crystal	symmetry	system	method	remark	result
gas-phase protolysis Ta(N(CH3)2)5 + N2H4 → Ta(N(CH3)2)4(NH2NH) + HN(CH3)2	-	-	r²SCAN-D4//ωB97X-D3(BJ)	the same calculation in ωB97M-V missed its lab check on transition metals' reaction enthalpies	heat of reaction ΔH at 298 K -22.8 kJ/mol
C-type Y2O3	-	complex of a N dopant on an O site and a Hf dopant on an Y site, charge -1, spin 1/2, on the Y site with 6 O at a mean 2.28 Å, about C1 symmetry, nucleus: Y with 6 O at 2.24 to 2.38 Å, 3.81 Å from the atom with the most spin	r²SCAN on HSE06 geometries	-	net unpaired spin inside the atomic Voronoi polyhedron 0.125 electrons
ZrSiO4	I41/amd	interstitial Pd	HSE	a lower state may be missing; less sure for a partly filled d or f shell; a charge may not be stable; the carriers may be the host's own; the host's gap may be too narrow; this method missed its lab check	(2-/3-) triple acceptor level above the valence band 6.45 eV; (2-/3-) triple acceptor level below the conduction band 0.00 eV
θ-Al2O3	C2/m	Hf on Al's site next to Si on Al's site, in its lowest form at each charge	HSE	the supercell may bias an open shell's anisotropy; not checked against measurements	(-1/-2) charge transition level above the VBM at -1.5% hydrostatic volume change 6.305 eV; (-1/-2) charge transition level above the VBM at +1.5% hydrostatic volume change 6.244 eV; defect level E(-1/-2) − E_v, (001) biaxial strain of -2% 6.299 eV; defect level E(-1/-2) − E_v, (001) biaxial strain of +2% 6.228 eV; (-1/-2) charge transition level above the VBM at -1% strain under uniaxial stress along [100] 6.293 eV; (-1/-2) charge transition level above the VBM at +1% strain under uniaxial stress along [100] 6.258 eV
an extra La atom in amorphous MgSiO3	-	mean over cells' lowest sites	r²SCAN+rVV10 on r²SCAN geometries	not checked against measurements; a learned potential made the glass; charge or spin leaves the guest in some cells	(1+/0) donor level above the valence band 4.29 eV
nitrided SiO2 on the (0001) and (000-1) faces of 4H-SiC	-	Si atom (bonded to 1 H at 1.46 Å, 2 O at 1.62 to 1.65 Å and 1 N at 1.72 Å; bonded to the added H; 1.8 Å into the amorphous SiO2 from the interface at the Si face (0001) of 4H-SiC) at an O vacancy with added 2 H (charge 0; 1.3 Å into the amorphous SiO2 from the interface at the Si face (0001) of 4H-SiC) in a stack	HSE06 ΔSCF	atoms' shifts narrowly missed their lab check; one small model of the interface; the frozen core made Si's shifts 12% too large in test molecules	defect-induced shift in the Si 2p binding energy of the same atom -0.58 eV
ClF3 on clean Al(111)	-	coverage 0.91 per nm², reacted: split into Cl (on Al) and 3 × F (on Al), 3 Cl-F bonds opened	vdW-DF2	the same calculation in r2SCAN+rVV10 missed its lab check; the slab relaxes otherwise than in r2SCAN+rVV10	adsorption energy of the reacted state relative to the gas-phase molecule (negative if exothermic) -14.27 eV
Pd2Al3	#164	free-standing (11-20) slab, 0.63 nm thick,, at 300 K, for charge transport in the [0001] direction in a slab of 3 atomic planes	RPBE on rescaled r²SCAN geometries	not checked against measurements	conductance per unit width in the ballistic limit (Fermi energy shifted by -0.2 eV) 5.94 G₀/nm; conductance per unit width in the ballistic limit (Fermi energy shifted by -0.1 eV) 6.15 G₀/nm; conductance per unit width in the ballistic limit (Fermi energy shifted by +0.1 eV) 5.44 G₀/nm; conductance per unit width in the ballistic limit (Fermi energy shifted by +0.2 eV) 4.57 G₀/nm
SiH3CH3* → SiH2CH3* + H* step on Co/Si-terminated CoSi(100) carrying 2.6 preadsorbed acetylacetonate (acac) ligands per nm²	-	1.56 nm² cell, acac: acetylacetonate	optB88-vdW//rev-vdW-DF2	the same calculation in rev-vdW-DF2 missed its lab check on clean surfaces' barriers; it binds differently on the clean surface; the clean surface's cell may differ in width; the top lies below the separated reactants or products	difference in gas-referenced transition-state energy between the covered and clean surfaces (covered − clean) 0.55 eV
Se vacancy with added F near the interface of h-BN on monolayer WSe2	-	1.6 Å from interface 1 in monolayer WSe2	HSE06+D3(BJ)	one site in one model; includes a wider rearrangement of the stack; not checked against measurements	binding energy (positive if bound) relative to interstitial F 0.1 Å into the monolayer WSe2 (Fermi level at the VBM of monolayer WSe2) 3.27 eV; binding energy (positive if bound) relative to interstitial F 0.1 Å into the monolayer WSe2 (Fermi level at mid-gap of monolayer WSe2) 1.64 eV; binding energy (positive if bound) relative to interstitial F 0.1 Å into the monolayer WSe2 (Fermi level at the CBM of monolayer WSe2) 0.45 eV
wurtzite GaN	P63mc	Fe on Ga's site next to interstitial F, charge -1, spin 5/2, about Cs symmetry, nucleus: N with 3 Ga at 1.88 to 1.96 Å and 1 Fe at 2.06 Å, 2.06 Å from the atom with the most spin	r²SCAN on HSE06 geometries	in a test radical the isotropic part was over 25% off the all-electron value	isotropic hyperfine parameter A_iso of ¹⁴N 7.69 MHz; ¹⁴N dipolar HFCC A_dip (A∥ = A_iso + 2A_dip) 1.43 MHz
SiC	P63mc	Be on Si's site at the C core of the basal 90° Shockley partial, 4H polytype, Burgers vector 1/3⟨1-100⟩, line along ⟨11-20⟩, glide plane (0001), core structure: glide set, with the double-period reconstruction, one defect per 12.3 Å of line	r²SCAN	this method missed its lab check in Si	dislocation binding energy with the Fermi level at the middle of the band gap, positive if attractive, defect charge -2 in the bulk and -1 at the dislocation core 0.51 eV; segregation energy to the dislocation for charge state 0, sign chosen so that positive means attraction 1.67 eV; segregation energy to the dislocation for charge state -1, sign chosen so that positive means attraction 1.01 eV; segregation energy to the dislocation for charge state -2, sign chosen so that positive means attraction 0.17 eV
Ru2Al3	#139	Ca diffusion by exchange with a vacancy, on the Al sublattice, in a pair with one Al vacancy	optB86b-vdW on r²SCAN geometries	the same calculation in r2SCAN missed its lab check; an upper bound	Q at fixed vacancy concentration 0.98 eV
amorphous In-Zn-O with In:Zn = 1:1	-	O atom (bonded to 2 In and 2 Zn; 2.54 Å from the defect) at an O vacancy holding one H (charge -1; as H on metal; the missing O was bonded to 1 In and 2 Zn; nearest metals Zn at 1.7 Å, In at 1.9 Å, Zn at 2.0 Å, Zn at 3.1 Å and Zn at 3.4 Å)	HSE06 on r²SCAN geometries	such values missed their lab check; a learned potential made the glass; it may ionize in a larger cell; metals trap two of the electrons, and in HSE06 such forms are almost never as stable as charge +1	NQCC C_Q for ¹⁷O -1.07 MHz
free-standing (-111) slab of monoclinic (P21/c) Hf0.5Zr0.5O2 with 6 cation layers	-	Hf and Zr in alternate planes, with 2 H2O taken up on each face, doped with 2 N for O and 1 O vacancy per 44 Å² cell, dopants in the second cation layer at the face with the higher vacuum level before doping	LDA on r²SCAN+rVV10 geometries	not checked against measurements; sensitive to the arrangement of H	doping-induced change in the vacuum-level step (face with the higher undoped vacuum level minus face with the lower) 0.19 eV
amorphous In-Ga-Zn oxide (In:Ga:Zn = 1:3:2)	-	O atom (bonded to 1 In and 2 Ga; 3.06 Å from the defect) at an O vacancy holding two H (charge 0; as two H on metals; the missing O was bonded to 1 Ga and 3 Zn; nearest metals Zn at 1.7 Å, Zn at 2.0 Å, Ga at 2.3 Å, Zn at 2.9 Å and Ga at 3.2 Å)	r²SCAN	not checked against measurements; a learned potential made the glass; with the core hole its sign may differ	initial-state ΔBE(O 1s) vs. the O mean in the defect-free film -0.41 eV; initial-state chemical shift of the O 1s XPS binding energy from the same atom's defect-free value -0.90 eV
non-crystalline In–Ga–Zn oxide with [In]:[Ga]:[Zn] = 1:4:1	-	Ga atom (bonded to 4 O; 2.40 Å from the defect) at interstitial H (charge -1; as a hydroxyl; nearest metals Zn at 2.4 Å, Ga at 2.4 Å, Ga at 2.4 Å, Ga at 2.5 Å and Ga at 2.7 Å)	LAK on r²SCAN geometries	such values missed their lab check; a learned potential made the glass; metals trap two of the electrons, and in HSE06 such forms are almost never as stable as charge +1; includes a lasting rearrangement of the glass	nuclear quadrupole coupling constant C_Q of ⁷¹Ga -25.2 MHz
MoO2Cl2 adsorbed on AlN(10-10) with one NH2 on each top Al and one H on each top N	-	molecular adsorption, coverage 1.08 nm⁻²	rev-vdW-DF2//r²SCAN+rVV10	not checked against measurements	adsorption energy, defined as E(adsorbate/surface) − E(surface) − E(free adsorbate) -1.36 eV
aqueous cleavage of the Si-Sb bond of SiH2(OH)-SbH2 (a cluster model of antimony-doped silicon) by HF with H3O⁺	-	with 3 extra waters treated explicitly, 1 mol L⁻¹ preassembled etchant, via an associative path other than the lowest path identified	ωB97M-V/C-PCM//B3LYP-D4	this method missed its lab check	ΔG‡ at 25 °C (maximum rise in G from the reactants or any prior minimum) 89.6 kJ/mol
interfacial Cu in the Mo(110)/two-layer graphene coincidence supercell	-	area per solute 1.12 nm², commensurate at 16:22 surface cells, twist angle of 6.2°, in-plane strains of -0.1% and -2.6% in the graphene	RPBE+D4	the same calculation in r2SCAN missed its lab check; an idealized interface, with no sites tried inside the graphene; its dispersion energy is unsure; its electronic state is unsure	Rice-Wang strengthening energy per solute atom (positive = strengthening, negative = embrittling), solute remaining on the Mo surface -0.15 eV
α-cristobalite SiO2(101) with 4.9 single silanols per nm²	-	loss peak (mostly the O-H stretch of weakly hydrogen-bonded OH bonded to Si) in the infrared difference spectrum (after less before, reacting groups only, field normal to the surface, 20 cm-1 line width) of the step O-HfCl3* + MeNH2 → O-HfCl2(NHMe)* + HCl (earlier: HfCl4 binds at O-H and loses Cl as HCl), 1.6 nm² cell	r²SCAN+rVV10	not checked against measurements; the product may have lower forms	magnitude of the negative IR difference peak per cell, as the intensity of one line of equal height 73 km/mol
amorphous Ga-Zn-O with Ga:Zn = 1:2	-	O atom (bonded to 2 Ga and 1 Zn; 3.83 Å from the defect) at interstitial H (charge -1; as a hydroxyl; nearest metals Zn at 2.3 Å, Zn at 2.4 Å, Zn at 2.6 Å, Zn at 2.7 Å and Ga at 3.0 Å)	HSE06 on r²SCAN geometries	such values missed their lab check; a learned potential made the glass; metals trap two of the electrons, and in HSE06 such forms are almost never as stable as charge +1; includes a lasting rearrangement of the glass	NQCC C_Q for ¹⁷O 5.24 MHz
ZnTe	F-43m	vacancy of Te next to a vacancy of Te, in its lowest form at each charge	HSE	the pair may not be bound; not checked against measurements	V_rel (q = +4, E_F = VBM) 72.0 Å3; relaxation volume for q = +4, E_F at the CBM 142.1 Å3; biaxial strain coefficient of the defect formation energy ((001) plane, tensile positive), lowest value over all orientations, charge state +4, Fermi energy at the valence-band edge -202 meV/%; maximum dE_f/dε over defect orientations for biaxial tensile strain in the (001) plane, q = +4, E_F at the VBM -192 meV/%; strain sensitivity of the defect formation energy under [110] uniaxial tensile stress, signed minimum over orientations (q = +4, Fermi level at VBM) -100 meV/%; max. dE_f/dε over orientations (uniaxial stress ∥ [110], tensile ε > 0, q = +4, E_F = E_VBM) -88 meV/%
reaction of Sn(CH3)3(NH2) with NH3 to form Sn(CH3)2(NH2)2 and CH4 in the gas phase	-	-	PW6B95-D3(BJ)//ωB97X-D3(BJ)	the same calculation in ωB97M-V missed its lab check on activation energies	enthalpy barrier at 298 K with respect to the free reactants on the singlet potential energy surface 159.7 kJ/mol